DFT results

formula; space group; case; functional; remark; result
Ni6O16Sr4Te; Fmm2; -; PBE+U; -; largest spin moment on one atom 2.040 μB
Ba2O6TiZr; Pmm2; +0.75% uniaxial strain parallel to [001]; GGA-PBEsol; doubtful; hole mass (harmonic mean over directions) 1.296 m_e